Calculated properties

KCoF3 (P4/mmm), +1.5% uniaxial strain along [001] by r2SCAN+rVV10 -> net magnetic moment μ 0.00 μB per atom